| crystal | system | functional | remark | result |
|---|---|---|---|---|
| fluorine-doped silicate glass (SiOF) with 7 at% F (Si36F8O68 supercell) | reaction Si-O + HF → Si-F + H-O of one molecule with one Si-O bond, for one representative 1.63 Å Si–O bond, attacked Si coordinated by 4 O, leaving O by 2 Si, Si–O–Si angle 130° | transition-state theory on r2SCAN+rVV10 | not checked against measurements; the glass is a bond-switching model; no tunnelling or back reaction | log10 of the prefactor in s⁻¹ (including the zero-point term, 25 °C) 13.9; log10 of the rate constant in s⁻¹ (once the molecule is beside the bond, 400 °C) 6.2; log10 of the rate per bond in s⁻¹ (in equilibrium with the gas at 1 bar, 400 °C) -1.9; log10 of the prefactor in s⁻¹ (including the zero-point term, 400 °C) 13.2; log10 of the rate constant in s⁻¹ (once the molecule is beside the bond, 900 °C) 9.0; log10 of the rate per bond in s⁻¹ (in equilibrium with the gas at 1 bar, 900 °C) 1.2 |
| amorphous Si28B6P4O75 (BPSG, 3 B : 2 P : 14 Si) | reaction B-O + H2O → B-OH + H-O of one molecule with one B-O bond, single reaction site chosen for low E_product, 1.36 Å bond, first shell of attacked B: 3 O, of leaving O: 1 B and 1 Si, θ(B–O–Si) = 149° | transition-state theory on r2SCAN+rVV10 | not checked against measurements; the glass is a bond-switching model; no tunnelling or back reaction | log10 of the prefactor in s⁻¹ (including the zero-point term, 900 °C) 12.1 |
| non-crystalline SiOCN with 11 atom % H (represented by Si40O40N18C10H14) | reaction Si-N + HF → Si-F + H-N of one molecule with one Si-N bond, one site selected as typical, initial bond length 1.72 Å, attacked Si linked to 2 O and 2 N, leaving-group N to 3 Si at 118° and 118° to the bond being broken | transition-state theory on r2SCAN+rVV10 | not checked against measurements; the glass is a bond-switching model; other bonds change too; the highest of 2 saddles; rough, as the saddle's unstable mode wasn't resolved; the attacked bond doesn't fully break; no tunnelling or back reaction | log10 of the prefactor in s⁻¹ (including the zero-point term, 25 °C) 11.3; log10 of the rate constant in s⁻¹ (once the molecule is beside the bond, 400 °C) -0.6; log10 of the rate per bond in s⁻¹ (in equilibrium with the gas at 1 bar, 400 °C) -5.6; log10 of the prefactor in s⁻¹ (including the zero-point term, 400 °C) 11.7; log10 of the rate constant in s⁻¹ (once the molecule is beside the bond, 900 °C) 4.7; log10 of the rate per bond in s⁻¹ (in equilibrium with the gas at 1 bar, 900 °C) -1.1 |
| a-ZrO2 | reaction Zr-O + H2 → Zr-H + H-O of one molecule with one Zr-O bond, bond selected as typical, Zr–O distance 2.02 Å, first shell of 7 O for the attacked Zr and 3 Zr for the leaving O, Zr–O–Zr angles involving the bond 107°, 145° | transition-state theory on r2SCAN+rVV10 | not checked against measurements; a learned potential made the glass; other bonds change too; includes the molecule's move from another atom, where it may react more easily; the attacked bond doesn't fully break; no tunnelling or back reaction | log10 of the prefactor in s⁻¹ (including the zero-point term, 25 °C) 12.7; log10 of the prefactor in s⁻¹ (including the zero-point term, 400 °C) 12.7; log10 of the prefactor in s⁻¹ (including the zero-point term, 900 °C) 12.7 |
| a-As2Se3 | reaction As-As + H2O → As-OH + H-As of one molecule with one As-As bond, at one 2.48 Å bond picked as typical, with the attacked As bonded to 2 Se and 1 As, and the leaving As to 2 Se and 1 As at angles of 87° and 88° to the bond | transition-state theory on r2SCAN+rVV10 | not checked against measurements; a learned potential made the glass; other bonds change too; no tunnelling or back reaction | log10 of the prefactor in s⁻¹ (including the zero-point term, 25 °C) 14.0; log10 of the rate constant in s⁻¹ (once the molecule is beside the bond, 400 °C) -3.7; log10 of the rate per bond in s⁻¹ (in equilibrium with the gas at 1 bar, 400 °C) -7.6; log10 of the prefactor in s⁻¹ (including the zero-point term, 400 °C) 12.8; log10 of the rate constant in s⁻¹ (once the molecule is beside the bond, 900 °C) 2.9; log10 of the rate per bond in s⁻¹ (in equilibrium with the gas at 1 bar, 900 °C) -2.1 |
| a-HfSiO4 | reaction Hf-O + H2 → Hf-H + H-O of one molecule with one Hf-O bond, one typical site with d(Hf–O) = 2.24 Å, CN(attacked Hf) = 6 O, CN(leaving O) = 1 Si + 2 Hf, angles at O = 104° and 127° to this bond | transition-state theory on r2SCAN+rVV10 | not checked against measurements; a learned potential made the glass; the attacked bond doesn't fully break; no tunnelling or back reaction | log10 of the prefactor in s⁻¹ (including the zero-point term, 25 °C) 10.8; log10 of the prefactor in s⁻¹ (including the zero-point term, 400 °C) 10.9; log10 of the prefactor in s⁻¹ (including the zero-point term, 900 °C) 10.8 |
| hydrogenated amorphous SiCN with 39 atomic percent hydrogen (simulated as Si36N22C28H54) | reaction Si-H + HBr → Si-Br + H2 of one molecule with one Si-H bond, for a single site chosen for its low-energy transition state, bond length 1.5 Å, the Si under attack bound to 1 H, 2 N and 1 C and the departing H to 1 Si | transition-state theory on r2SCAN+rVV10 | not checked against measurements; the glass is a bond-switching model; no tunnelling or back reaction | log10 of the prefactor in s⁻¹ (including the zero-point term, 25 °C) 12.7; log10 of the rate constant in s⁻¹ (once the molecule is beside the bond, 400 °C) 5.2; log10 of the rate per bond in s⁻¹ (in equilibrium with the gas at 1 bar, 400 °C) 2.0; log10 of the prefactor in s⁻¹ (including the zero-point term, 400 °C) 12.9; log10 of the rate constant in s⁻¹ (once the molecule is beside the bond, 900 °C) 8.6; log10 of the rate per bond in s⁻¹ (in equilibrium with the gas at 1 bar, 900 °C) 4.0 |
| hydrogenated a-SiC containing 42 atom % H (Si40C44H60 supercell) | reaction Si-C + H2O → Si-OH + H-C of one molecule with one Si-C bond, single site chosen for low TS energy, bond length: 1.92 Å, attacked Si coordination: 1 H + 3 C, leaving C coordination: 4 Si, angles to the bond at that C: 82°, 110°, 130° | transition-state theory on r2SCAN+rVV10 | not checked against measurements; the glass is a bond-switching model; rough, as the saddle's unstable mode wasn't resolved; no tunnelling or back reaction | log10 of the prefactor in s⁻¹ (including the zero-point term, 25 °C) 12.4; log10 of the rate constant in s⁻¹ (once the molecule is beside the bond, 400 °C) 5.2; log10 of the rate per bond in s⁻¹ (in equilibrium with the gas at 1 bar, 400 °C) -2.7; log10 of the prefactor in s⁻¹ (including the zero-point term, 400 °C) 12.4; log10 of the rate constant in s⁻¹ (once the molecule is beside the bond, 900 °C) 8.2; log10 of the rate per bond in s⁻¹ (in equilibrium with the gas at 1 bar, 900 °C) 0.8 |
| organosilicate glass (SiCOH) with one methyl group to each Si (modelled as Si22C22O33H66) | reaction Si-CH3 + HF → Si-F + CH4 of one molecule with one Si-CH3 bond, at one 1.86 Å bond picked for a low transition state, with the attacked Si bonded to 2 O and 2 C, and the leaving C to 3 H and 1 Si at angles of 110°, 111° and 112° to the bond | transition-state theory on r2SCAN+rVV10 | not checked against measurements; the glass is a bond-switching model; no tunnelling or back reaction | log10 of the prefactor in s⁻¹ (including the zero-point term, 900 °C) 12.6 |
| phosphosilicate glass with one P to eight Si (modelled as Si32P4O74) | reaction P=O + H2O → P(OH)-OH of one molecule with one P=O bond, at one 1.46 Å bond picked as typical, with the attacked P bonded to 4 O, and the double bond's O to 1 P | transition-state theory on r2SCAN+rVV10 | not checked against measurements; the glass is a bond-switching model; no tunnelling or back reaction | log10 of the prefactor in s⁻¹ (including the zero-point term, 25 °C) 13.7; log10 of the rate constant in s⁻¹ (once the molecule is beside the bond, 400 °C) 0.5; log10 of the rate per bond in s⁻¹ (in equilibrium with the gas at 1 bar, 400 °C) -2.6; log10 of the prefactor in s⁻¹ (including the zero-point term, 400 °C) 12.7; log10 of the rate constant in s⁻¹ (once the molecule is beside the bond, 900 °C) 5.4; log10 of the rate per bond in s⁻¹ (in equilibrium with the gas at 1 bar, 900 °C) 0.8 |
| amorphous SiO2 | reaction Si-O + H2 → Si-H + H-O of one molecule with one Si-O bond, at one 1.65 Å bond picked for a low transition state, with the attacked Si bonded to 4 O, and the leaving O to 2 Si at an angle of 157° to the bond | transition-state theory on r2SCAN+rVV10 | not checked against measurements; a learned potential made the glass; no tunnelling or back reaction | log10 of the prefactor in s⁻¹ (including the zero-point term, 25 °C) 11.7; log10 of the rate constant in s⁻¹ (once the molecule is beside the bond, 400 °C) -2.6; log10 of the rate per bond in s⁻¹ (in equilibrium with the gas at 1 bar, 400 °C) -8.5; log10 of the prefactor in s⁻¹ (including the zero-point term, 400 °C) 11.5; log10 of the rate constant in s⁻¹ (once the molecule is beside the bond, 900 °C) 3.3; log10 of the rate per bond in s⁻¹ (in equilibrium with the gas at 1 bar, 900 °C) -2.0 |
| a-Si2N2O | reaction Si-O + HCl → Si-Cl + H-O of one molecule with one Si-O bond, for one 1.63 Å Si–O bond selected for low transition-state energy, attacked Si coordinated by 3 O and 1 N, leaving O by 2 Si, Si–O–Si angle 122° | transition-state theory on r2SCAN+rVV10 | not checked against measurements; a learned potential made the glass; the attacked bond doesn't fully break; no tunnelling or back reaction | log10 of the prefactor in s⁻¹ (including the zero-point term, 25 °C) 13.9; log10 of the rate constant in s⁻¹ (once the molecule is beside the bond, 400 °C) 6.9; log10 of the rate per bond in s⁻¹ (in equilibrium with the gas at 1 bar, 400 °C) -0.6; log10 of the prefactor in s⁻¹ (including the zero-point term, 400 °C) 13.3; log10 of the rate constant in s⁻¹ (once the molecule is beside the bond, 900 °C) 9.5; log10 of the rate per bond in s⁻¹ (in equilibrium with the gas at 1 bar, 900 °C) 2.1 |
| SiN:H (Si-rich, amorphous, H content 13 at.%, model Si52N56H16) | reaction Si-Si + H2O → Si-OH + H-Si of one molecule with one Si-Si bond, for one 2.34 Å bond taken as typical, between an attacked Si with 3 N and 1 Si nearest neighbours and a leaving Si with 2 N and 2 Si at 98°, 118° and 121° to the bond | transition-state theory on r2SCAN+rVV10 | not checked against measurements; the glass is a bond-switching model; leaves out any barrier to the bond's final parting; no tunnelling or back reaction | log10 of the prefactor in s⁻¹ (including the zero-point term, 900 °C) 13.6 |
| SiO2 (amorphous, Si:OH = 6:1, model formula Si36O75H6) | reaction Si-OH + NH3 → Si-NH2 + H2O of one molecule with one Si-OH bond, at a 1.61 Å scissile bond chosen as representative, where the attacked silicon has 4 O ligands and the leaving oxygen binds 1 H and 1 Si at 125° to the bond | transition-state theory on r2SCAN+rVV10 | not checked against measurements; the glass is a bond-switching model; no tunnelling or back reaction | log10 of the prefactor in s⁻¹ (including the zero-point term, 25 °C) 15.7; log10 of the rate constant in s⁻¹ (once the molecule is beside the bond, 400 °C) 3.9; log10 of the rate per bond in s⁻¹ (in equilibrium with the gas at 1 bar, 400 °C) -3.9; log10 of the prefactor in s⁻¹ (including the zero-point term, 400 °C) 14.4; log10 of the rate constant in s⁻¹ (once the molecule is beside the bond, 900 °C) 8.0; log10 of the rate per bond in s⁻¹ (in equilibrium with the gas at 1 bar, 900 °C) 0.2 |
| a-Si4O5N2 | reaction Si-N + NH3 → Si-NH2 + H-N of one molecule with one Si-N bond, bond selected as typical, Si–N distance 1.71 Å, first shell of 4 N for the attacked Si and 3 Si for the leaving N, Si–N–Si angles involving the bond 113°, 129° | transition-state theory on r2SCAN+rVV10 | not checked against measurements; a learned potential made the glass; other bonds change too; includes the molecule's move from another atom, where it may react more easily; rough, as the saddle's unstable mode wasn't resolved; the attacked bond doesn't fully break; no tunnelling or back reaction | log10 of the prefactor in s⁻¹ (including the zero-point term, 25 °C) 13.6; log10 of the rate constant in s⁻¹ (once the molecule is beside the bond, 400 °C) 3.3; log10 of the prefactor in s⁻¹ (including the zero-point term, 400 °C) 13.0; log10 of the rate constant in s⁻¹ (once the molecule is beside the bond, 900 °C) 7.3; log10 of the prefactor in s⁻¹ (including the zero-point term, 900 °C) 12.9 |
| a-MgSiO3 | reaction Si-O + NH3 → Si-NH2 + H-O of one molecule with one Si-O bond, for one representative 1.63 Å Si–O bond, attacked Si coordinated by 4 O, leaving O by 2 Si, Si–O–Si angle 125° | transition-state theory on r2SCAN+rVV10 | not checked against measurements; a learned potential made the glass; other bonds change too; includes the molecule's move from another atom, where it may react more easily; rough, as the saddle's unstable mode wasn't resolved; no tunnelling or back reaction | log10 of the prefactor in s⁻¹ (including the zero-point term, 25 °C) 13.7; log10 of the prefactor in s⁻¹ (including the zero-point term, 400 °C) 12.8; log10 of the prefactor in s⁻¹ (including the zero-point term, 900 °C) 12.5 |
| sp²-bonded amorphous BN | reaction B-N + H2 → B-H + H-N of one molecule with one B-N bond, bond selected as typical, B–N distance 1.44 Å, first shell of 3 N for the attacked B and 3 B for the leaving N, B–N–B angles involving the bond 110°, 119° | transition-state theory on r2SCAN+rVV10 | not checked against measurements; the glass is a bond-switching model; other bonds change too; no tunnelling or back reaction | log10 of the prefactor in s⁻¹ (including the zero-point term, 900 °C) 10.8 |
| amorphous Hf2Si2O5N2 | reaction Si-N + HF → Si-F + H-N of one molecule with one Si-N bond, at one 1.7 Å bond picked as typical, with the attacked Si bonded to 2 O and 2 N, and the leaving N to 3 Si at angles of 122° and 123° to the bond | transition-state theory on r2SCAN+rVV10 | not checked against measurements; a learned potential made the glass; other bonds change too; includes the molecule's move from another atom, where it may react more easily; the attacked bond doesn't fully break; a higher saddle may lie on the way; no tunnelling or back reaction | log10 of the prefactor in s⁻¹ (including the zero-point term, 25 °C) 12.7; log10 of the prefactor in s⁻¹ (including the zero-point term, 400 °C) 12.2; log10 of the prefactor in s⁻¹ (including the zero-point term, 900 °C) 12.0 |
| borosilicate glass (BSG) with 4 B atoms per 15 Si atoms (Si30B8O72 cell) | reaction Si-O + HF → Si-F + H-O of one molecule with one Si-O bond, for cleavage of one 1.63 Å bond chosen for its low final-state energy, with attack on Si bound to 4 O and the leaving-group O joining 1 B and 1 Si at 137° | transition-state theory on r2SCAN+rVV10 | not checked against measurements; the glass is a bond-switching model; no tunnelling or back reaction | log10 of the prefactor in s⁻¹ (including the zero-point term, 25 °C) 13.7; log10 of the rate constant in s⁻¹ (once the molecule is beside the bond, 400 °C) 6.5; log10 of the rate per bond in s⁻¹ (in equilibrium with the gas at 1 bar, 400 °C) 1.5; log10 of the prefactor in s⁻¹ (including the zero-point term, 400 °C) 12.9; log10 of the rate constant in s⁻¹ (once the molecule is beside the bond, 900 °C) 9.0; log10 of the rate per bond in s⁻¹ (in equilibrium with the gas at 1 bar, 900 °C) 3.3 |
| amorphous silicon oxycarbide with 9% C and no H (modelled as Si42C10O64) | reaction Si-O + H2O → Si-OH + H-O of one molecule with one Si-O bond, at one 1.61 Å bond picked as typical, with the attacked Si bonded to 4 O, and the leaving O to 2 Si at an angle of 129° to the bond | transition-state theory on r2SCAN+rVV10 | not checked against measurements; the glass is a bond-switching model; the attacked bond doesn't fully break; no tunnelling or back reaction | log10 of the prefactor in s⁻¹ (including the zero-point term, 25 °C) 12.7; log10 of the rate constant in s⁻¹ (once the molecule is beside the bond, 400 °C) -1.4; log10 of the rate per bond in s⁻¹ (in equilibrium with the gas at 1 bar, 400 °C) -4.6; log10 of the prefactor in s⁻¹ (including the zero-point term, 400 °C) 11.7; log10 of the rate constant in s⁻¹ (once the molecule is beside the bond, 900 °C) 3.8; log10 of the rate per bond in s⁻¹ (in equilibrium with the gas at 1 bar, 900 °C) -0.3 |
| amorphous SiOₓ with x = 1.75 (modelled as Si40O70) | reaction Si-Si + HF → Si-F + H-Si of one molecule with one Si-Si bond, at one 2.38 Å bond picked as typical, with the attacked Si bonded to 3 O and 1 Si, and the leaving Si to 3 O and 1 Si at angles of 109°, 110° and 117° to the bond | transition-state theory on r2SCAN+rVV10 | not checked against measurements; the glass is a bond-switching model; other bonds change too; no tunnelling or back reaction | log10 of the prefactor in s⁻¹ (including the zero-point term, 25 °C) 13.6; log10 of the rate constant in s⁻¹ (once the molecule is beside the bond, 400 °C) -1.1; log10 of the rate per bond in s⁻¹ (in equilibrium with the gas at 1 bar, 400 °C) -5.0; log10 of the prefactor in s⁻¹ (including the zero-point term, 400 °C) 12.6; log10 of the rate constant in s⁻¹ (once the molecule is beside the bond, 900 °C) 4.4; log10 of the rate per bond in s⁻¹ (in equilibrium with the gas at 1 bar, 900 °C) -0.4 |
| non-crystalline SiBCN with 8 atom % H (represented by Si28B24N54C8H10) | reaction Si-C + NH3 → Si-NH2 + H-C of one molecule with one Si-C bond, for one representative 1.88 Å Si–C bond, attacked Si coordinated by 3 N and 1 C, leaving C by 1 B and 3 Si, at 77°, 99° and 115° to the breaking bond | transition-state theory on r2SCAN+rVV10 | not checked against measurements; the glass is a bond-switching model; other bonds change too; the highest of 2 saddles; the H passes by way of another atom; includes the molecule's move from another atom, where it may react more easily; a higher saddle may lie on the way; the search may have missed a lower form; no tunnelling or back reaction | log10 of the prefactor in s⁻¹ (including the zero-point term, 25 °C) 15.5; log10 of the prefactor in s⁻¹ (including the zero-point term, 400 °C) 14.2; log10 of the prefactor in s⁻¹ (including the zero-point term, 900 °C) 13.8 |
| Si30C10O55H30 model of organosilicate glass (SiCOH) with a methyl-to-silicon ratio of 1:3 | reaction Si-CH3 + H2 → Si-H + CH4 of one molecule with one Si-CH3 bond, for one representative 1.83 Å Si–C bond, attacked Si coordinated by 3 O and 1 C, leaving C by 3 H and 1 Si, at 109°, 111° and 113° to the breaking bond | transition-state theory on r2SCAN+rVV10 | not checked against measurements; the glass is a bond-switching model; other bonds change too; no tunnelling or back reaction | log10 of the prefactor in s⁻¹ (including the zero-point term, 25 °C) 10.6; log10 of the rate constant in s⁻¹ (once the molecule is beside the bond, 400 °C) -11.8; log10 of the rate per bond in s⁻¹ (in equilibrium with the gas at 1 bar, 400 °C) -16.0; log10 of the prefactor in s⁻¹ (including the zero-point term, 400 °C) 10.6; log10 of the rate constant in s⁻¹ (once the molecule is beside the bond, 900 °C) -2.4; log10 of the rate per bond in s⁻¹ (in equilibrium with the gas at 1 bar, 900 °C) -6.4 |
| a-SiN:H with 20 at.% H (Si44N62H26 model) | reaction Si-H + NH3 → Si-NH2 + H2 of one molecule with one Si-H bond, scissile bond 1.48 Å, one site picked for a low-lying TS, Si reaction center bound to H (1.48 Å), N (1.72 Å), N (1.73 Å) and N (1.75 Å), departing H bound to 1 Si | transition-state theory on r2SCAN+rVV10 | not checked against measurements; the glass is a bond-switching model; the highest of 2 saddles; rough, as the saddle's unstable mode wasn't resolved; no tunnelling or back reaction | log10 of the prefactor in s⁻¹ (including the zero-point term, 25 °C) 13.3; log10 of the rate constant in s⁻¹ (once the molecule is beside the bond, 400 °C) 7.9; log10 of the rate per bond in s⁻¹ (in equilibrium with the gas at 1 bar, 400 °C) -3.1; log10 of the prefactor in s⁻¹ (including the zero-point term, 400 °C) 12.8; log10 of the rate constant in s⁻¹ (once the molecule is beside the bond, 900 °C) 9.8; log10 of the rate per bond in s⁻¹ (in equilibrium with the gas at 1 bar, 900 °C) 0.1 |